{"compound": "B at the (11-24)[1-100] symmetric tilt grain boundary in hcp Ru", "system": "boundary loaded with 1.55 solute atoms per nm²", "method": "RPBE", "remark": "the same calculation in r2SCAN missed its lab check", "segregation energy from its most stable site in bulk Ru (negative if bound) (most stable site) [eV]": -2.11}